Calculated properties

Crystal & Symmetry & System & Method & Remark & Result \\
\hline
thortveitite-type Sc2Ge2O7 & - & interstitial B & r²SCAN & with the framework broken & single-atom boron binding energy in the host -1.69 eV \\
rock-salt CdS & Fm-3m, cubic & interstitial B & r²SCAN & may include the filling of a band & single-atom boron binding energy in the host -2.78 eV \\
GaNi9B8 & Cmcm, orthorhombic & native B interstitial & r²SCAN & - & single-atom boron binding energy in the host -1.61 eV; lattice volume expansion due to a single boron interstitial 7.1 Å³; change in the cell's net magnetic moment due to a single boron interstitial 0.00 μB \\
Ti5TaC5 & C2/m & interstitial B & r²SCAN & - & single-atom boron binding energy in the host 0.96 eV; lattice volume expansion due to a single boron interstitial 2.9 Å³; change in the cell's net magnetic moment due to a single boron interstitial 0.00 μB \\
hcp Co & P63/mmc & interstitial B & r²SCAN & - & single-atom boron binding energy in the host -0.65 eV; lattice volume expansion due to a single boron interstitial 11.5 Å³; change in the cell's net magnetic moment due to a single boron interstitial 1.47 μB \\
NiCu3 & Pm-3m & interstitial B & r²SCAN & - & single-atom boron binding energy in the host -0.28 eV; lattice volume expansion due to a single boron interstitial 9.7 Å³; change in the cell's net magnetic moment due to a single boron interstitial 0.00 μB \\
NdPdP & P63/mmc & interstitial B & r²SCAN & 4f moments left out & single-atom boron binding energy in the host -1.94 eV; lattice volume expansion due to a single boron interstitial 8.0 Å³; change in the cell's net magnetic moment due to a single boron interstitial 0.00 μB \\
Au2Pd5Ta & I4/mmm, tetragonal & interstitial B & r²SCAN & - & single-atom boron binding energy in the host -0.40 eV; lattice volume expansion due to a single boron interstitial 11.0 Å³; change in the cell's net magnetic moment due to a single boron interstitial 0.00 μB \\
Ga2V3C & P4132, cubic & interstitial B & r²SCAN & - & single-atom boron binding energy in the host -2.03 eV; lattice volume expansion due to a single boron interstitial 9.1 Å³; change in the cell's net magnetic moment due to a single boron interstitial 0.00 μB \\
epsilon-Cu3Sn & Pmmn & interstitial B & r²SCAN & - & single-atom boron binding energy in the host -2.07 eV; lattice volume expansion due to a single boron interstitial 14.1 Å³; change in the cell's net magnetic moment due to a single boron interstitial 0.00 μB \\
Al3Zr5N & P63/mcm, hexagonal & interstitial B & r²SCAN & with a doubt in its output & single-atom boron binding energy in the host -0.19 eV \\
Ir2RbSb2 & I4/mmm, tetragonal & interstitial B & r²SCAN+rVV10 & with the framework broken & single-atom boron binding energy in the host -1.03 eV \\
BiIn3Te2 & I4/mmm & interstitial B & r²SCAN+rVV10 & - & single-atom boron binding energy in the host -2.56 eV; lattice volume expansion due to a single boron interstitial 19.3 Å³; change in the cell's net magnetic moment due to a single boron interstitial 0.00 μB \\
Hf3Ba2O8 & C2/m, monoclinic & interstitial B & r²SCAN & - & single-atom boron binding energy in the host -3.07 eV; lattice volume expansion due to a single boron interstitial 11.0 Å³; change in the cell's net magnetic moment due to a single boron interstitial 1 μB \\
TaW7 & P4/mmm & interstitial B & r²SCAN & - & single-atom boron binding energy in the host -1.64 eV; lattice volume expansion due to a single boron interstitial 10.8 Å³; change in the cell's net magnetic moment due to a single boron interstitial 0.00 μB \\
Ti7SiN8 & Fm-3m, cubic & interstitial B & r²SCAN & with the framework broken & single-atom boron binding energy in the host -2.92 eV \\
Pt8RhRe2 & C2/m, monoclinic & interstitial B & r²SCAN & - & single-atom boron binding energy in the host 0.30 eV; lattice volume expansion due to a single boron interstitial 8.9 Å³; change in the cell's net magnetic moment due to a single boron interstitial 0.00 μB \\
Ru7Mo & P-6m2, hexagonal & interstitial B & MS2 & - & single-atom boron binding energy in the host -0.66 eV; lattice volume expansion due to a single boron interstitial 8.3 Å³; change in the cell's net magnetic moment due to a single boron interstitial 0.00 μB \\
Ta4BTe8 & Pbam, orthorhombic & native B interstitial & r²SCAN+rVV10 & - & single-atom boron binding energy in the host -1.46 eV; lattice volume expansion due to a single boron interstitial -3.6 Å³; change in the cell's net magnetic moment due to a single boron interstitial 0.00 μB \\
Fe3AlSi2 & P4/mmm & interstitial B & r²SCAN & - & single-atom boron binding energy in the host -2.32 eV; lattice volume expansion due to a single boron interstitial 10.5 Å³; change in the cell's net magnetic moment due to a single boron interstitial 0.00 μB \\
BeCd3Se4 & P-43m, cubic & interstitial B & r²SCAN+rVV10 & may include the filling of a band & single-atom boron binding energy in the host -4.11 eV \\
IrFe15 & Pm-3m, cubic & interstitial B & r²SCAN & - & single-atom boron binding energy in the host -0.64 eV; lattice volume expansion due to a single boron interstitial 11.0 Å³; change in the cell's net magnetic moment due to a single boron interstitial -1.19 μB \\
inverse spinel SnZn2O4 & Imma, orthorhombic & interstitial B & r²SCAN & may include the filling of a band, with the framework broken & single-atom boron binding energy in the host -1.57 eV \\
Ti2InN & P63/mmc & interstitial B & r²SCAN & - & single-atom boron binding energy in the host -2.48 eV; lattice volume expansion due to a single boron interstitial 10.1 Å³; change in the cell's net magnetic moment due to a single boron interstitial 1.23 μB \\
In4As3P & P-43m & interstitial B & r²SCAN+rVV10 & may include the filling of a band & single-atom boron binding energy in the host -3.85 eV \\
Sc6Sb5Te & C2/m, monoclinic & interstitial B & r²SCAN+rVV10 & - & single-atom boron binding energy in the host -2.53 eV; lattice volume expansion due to a single boron interstitial 4.4 Å³; change in the cell's net magnetic moment due to a single boron interstitial 0.00 μB \\
L12 Ni3Ge & Pm-3m, cubic & interstitial B & r²SCAN & - & single-atom boron binding energy in the host -0.30 eV; lattice volume expansion due to a single boron interstitial 9.2 Å³; change in the cell's net magnetic moment due to a single boron interstitial -1.53 μB \\
AlFe14Ge & Cmmm, orthorhombic & interstitial B & r²SCAN & - & single-atom boron binding energy in the host -0.54 eV; lattice volume expansion due to a single boron interstitial 6.9 Å³; change in the cell's net magnetic moment due to a single boron interstitial -0.44 μB \\
Ti8GaN4 & I4/m, tetragonal & interstitial B & r²SCAN & - & single-atom boron binding energy in the host -0.25 eV; lattice volume expansion due to a single boron interstitial 6.8 Å³; change in the cell's net magnetic moment due to a single boron interstitial 0.00 μB \\
ScSi3 & Cmcm, orthorhombic & interstitial B & r²SCAN & with one Si atom pushed out of its site, with the framework broken & single-atom boron binding energy in the host 0.19 eV \\
α-MgPd3 & I4/mmm & interstitial B & r²SCAN & - & single-atom boron binding energy in the host 1.58 eV; lattice volume expansion due to a single boron interstitial 9.7 Å³; change in the cell's net magnetic moment due to a single boron interstitial 0.00 μB \\
Fe5Mn & Amm2, orthorhombic & interstitial B & r²SCAN & - & single-atom boron binding energy in the host 0.02 eV; lattice volume expansion due to a single boron interstitial 5.1 Å³; change in the cell's net magnetic moment due to a single boron interstitial -1.8 μB \\